First-principles data

mTASK predicts that Sc3Ga4AlAs8 (Pm, no. 6) has a calculated bandgap of 1.6 eV.

BLYP gives the (110) surface of Pd2In (C2/m) (14.7 Å film) a vacuum work function of 3.9 eV.

GGA-PBEsol gives Sb_As in Pd2AsTe (P21/c, no. 14) (1 in 8) a substitutional energy of -0.1 eV.

GGA-PBEsol gives Ru2Co(11-20) (P-6m2, no. 187) (7.9 Å film) a surface energy of 3.4 J/m2.